DFT results

## Ru1 Si1 V1 (F-43m)
GGA-PBEsol results
volume: 15 Å³/atom

## Mg1 Sb2 Zr1(11-20) surface (R-3m), film thickness 6.0 Å
GGA-PBEsol results
density of states within about 0.2 eV of the Fermi level: 0.799 states/eV per atom

## InAlPAs (Pmm2)
GGA-PBEsol results
computed band gap: 1.0 eV

## IrRhAl2 (P4/mmm), neutral Al-on-Rh antisite, 32-atom cell
r²SCAN results
mean outward shift of the defect site's first shell of neighbours: 0.055 Å
largest shift of a host atom: 0.055 Å

## Cl2 Fe1 (R-3m), 2D sheet, 1 layer thick
rev-vdW-DF2 results
cleavage energy: 0.2 J/m2

## Be1 Mg1 S4 Zn2 (R3m), neutral sulfur vacancy defect (VS) (next to 3 Be and 1 Mg), pure-element reservoirs, 32-atom supercell
GGA-PBEsol results
formation energy: 4.6 eV

## Sc3Sb3SeS2Te6, sheet
GGA-PBEsol results
remark: doubtful
electron affinity: 3.5 eV

## Ge5 Si2 Sn1 (R3m), neutral germanium vacancy defect (VGe) (site 4 of 5), pure-element reservoirs, 32-atom supercell
GGA-PBE results
formation energy: 2.4 eV

## Ga4AlP2As3 (R3m), (11-20) surface, 7.8 Å film
DFT-LDA results
ionization potential: 5.3 eV

## TaWN2 (P-6m2), neutral Ta vacancy, 36-atom cell, from the pure elements
PET-MAD-S 1.6 (machine-learned potential) results
formation energy: -1.0 eV

## C2 Hf1 Ti1(110) surface (P4/mmm), film thickness 4.5 Å
GGA-PBE results
remark: doubtful: it includes the strain energy of another functional's geometry
surface energy: 1.8 J/m2

## SnSi3CGe3 (Pmm2), Ga substituting for Sn, 1 in 4
r²SCAN results
density of states within about 0.4 eV of the Fermi level: 0.135 states/eV per atom

## HfZrTa2O8 (Pm)
GGA-PBEsol results
density of states within about 0.4 eV of the Fermi level: 0.395 states/eV per atom

## damiaoite (PtIn2), bismuth substitutional on indium (BiIn), 1 in every 16 substituted
PW91 results
remark: doubtful: it includes the strain energy of another functional's geometry
substitution energy: 0.5 eV

## Al1 Cu1 Ni1(010) surface (Cm), film thickness 4.1 Å
AM05 results
density of states within about 0.2 eV of the Fermi level: 0.834 states/eV per atom

## ilmenite-type LiNbO3 (R-3), magnesium substitutional on lithium (MgLi), 1 in every 8 substituted
GGA-PBEsol results
net spin moment of the cell: 0.997 μB
largest spin moment on one atom: 0.060 μB

## Hf1 O4 Zr1 (P-4m2), tantalum substitutional on hafnium (TaHf), 1 in every 4 substituted
GGA-PBE results
remark: doubtful: it includes the strain energy of another functional's geometry
substitution energy: 3.7 eV

## nitratine (NaNO3), neutral nitrogen interstitial (N(i)), 30-atom simulation cell
RPBE results
computed widest gap near the Fermi level: 1.399 eV
computed gap between filled and empty levels: 0.906 eV

## C1 Hf1 Si1 Ti1(010) surface (Pmc21), film thickness 9.6 Å
GGA-PBE results
work function: 4.0 eV

## Ru2 Ta1 V1(110) surface (P4/mmm), film thickness 4.1 Å
GGA-PBEsol results
mean distance to the nearest neighbour: 2.511 Å
distance between the film's outermost nuclei: 2.101 Å
shortest distance between two atoms: 2.470 Å

## t-HfO2(100) surface, film thickness 3.5 Å
PBE+rVV10L results
electron affinity: 2.1 eV
experiment: HfO2 (phase not stated): electron affinity = 2.5 eV

## Hf2 O8 Ti1 Zr1 (P-42m)
revTPSS results
computed band gap: 3.6 eV

## As1 Bi1 Ca1 Zn2 (P3m1)
GGA-PBE results
lattice constant a: 4.403 Å
lattice constant c: 7.368 Å
density: 6.104 g/cm³
mean distance to the nearest neighbour: 2.731 Å
mean distance from Bi to its 4 nearest neighbours: 2.774 Å

## Mg2 O3 Zn1 (P21/m)
GGA-PBEsol results
shear modulus (Hill average): 99.66 GPa
Young's modulus (Hill average): 249.2 GPa
Poisson's ratio (Hill average): 0.250
longitudinal speed of sound in a polycrystal: 7.949 km/s
transverse speed of sound in a polycrystal: 4.588 km/s
elastic Debye temperature: 716.8 K

## stannite Cu2CdSnSe4, vanadium substitutional on tin, 1 in every 4 substituted
GGA-PBEsol results
net spin moment of the cell: 0.926 μB
largest spin moment on one atom: 1.136 μB

## CuPt-ordered GaAlAs2(11-20) surface, film thickness 4.1 Å
MS2 results
remark: doubtful: it includes the strain energy of another functional's geometry
surface energy: 0.6 J/m2

## Al1 Ga1 N3 Sc1(11-20) surface (P3m1), film thickness 9.2 Å
HSEsol results
computed band gap: 2.1 eV

## CuAu-type LiBi(110) surface, film thickness 9.4 Å
AM05 results
work function: 3.5 eV

## N4 Si2 Sn1 (Pm)
GGA-PBEsol results
transverse speed of sound in a polycrystal: 3.997 km/s
elastic Debye temperature: 579.3 K

## Ba1 Ca1 S2(11-20) surface (R-3m), film thickness 8.5 Å
WC results
ionization potential: 4.2 eV

## C2 Si1 Ti1(11-20) surface (R3m), film thickness 9.6 Å
GGA-PBEsol results
ionization potential: 4.3 eV

## As1 Nb1 P1 Ta1(010) surface (Imm2), film thickness 5.1 Å
PW91 results
work function: 4.5 eV